With r²SCAN+rVV10, we obtain for ZnInSb [Pnma] an ε2 at 0.5 eV excluding the intraband (Drude) term of 18, an ε2 at 0.75 eV excluding the intraband (Drude) term of 40, an ε2 at 1 eV excluding the intraband (Drude) term of 52, an ε2 at 1.25 eV excluding the intraband (Drude) term of 52, an ε2 at 1.5 eV excluding the intraband (Drude) term of 59 and an ε2 at 2 eV excluding the intraband (Drude) term of 53.
Calculations on Sr₂CaSi₂ [Immm] with DFT-r2SCAN yield an ε2 at 3 eV excluding the intraband (Drude) term of 12 and an ε2 at 5 eV excluding the intraband (Drude) term of 5.6.
Calculations on Cu₃Ag [P2₁/m] with DFT-r2SCAN yield an ε2 at 3 eV excluding the intraband (Drude) term of 6.3 and an ε2 at 5 eV excluding the intraband (Drude) term of 5.1.
With DFT-r2SCAN, we obtain for HfPt6Zn5 [Cmmm] an ε2 at 0.5 eV excluding the intraband (Drude) term of 36, an ε2 at 0.75 eV excluding the intraband (Drude) term of 30, an ε2 at 1 eV excluding the intraband (Drude) term of 29, an ε2 at 1.25 eV excluding the intraband (Drude) term of 31, an ε2 at 1.5 eV excluding the intraband (Drude) term of 21 and an ε2 at 2 eV excluding the intraband (Drude) term of 19.
With DFT-r2SCAN, we obtain for ScGaGe [Cmmm] an ε2 at 3 eV excluding the intraband (Drude) term of 19 and an ε2 at 5 eV excluding the intraband (Drude) term of 8.7.
With DFT-r2SCAN, we obtain for SrRhZnGa [R3m] an ε2 at 3 eV excluding the intraband (Drude) term of 5.9 and an ε2 at 5 eV excluding the intraband (Drude) term of 4.5.
With DFT-r2SCAN, we obtain for La₆Mg₄Pd₁₃ [Im3̄m] an ε2 at 3 eV excluding the intraband (Drude) term of 12 and an ε2 at 5 eV excluding the intraband (Drude) term of 7.1.
Calculations on Zr₄C₂Sb [Cmcm] with DFT-r2SCAN yield an ε2 at 3 eV excluding the intraband (Drude) term of 15 and an ε2 at 5 eV excluding the intraband (Drude) term of 8.6.